Calculated properties

DFT-PBEsol gives Cu3Mg (Pm-3m) a bulk modulus of 113 GPa.